Simulation summary

TlTaF6 (space group R-3), neutral vacancy on the thallium sublattice, vs. pure elements, 32 atoms/cell
functional: PET-OMat-S (machine-learned potential)
E_f: 3.79 eV

Ti6Ni7Al16 (space group Fm-3m), Sn substituting for Al (12-fold site), 1 in 16
functional: PBEsol
energy of substitution: 1.01 eV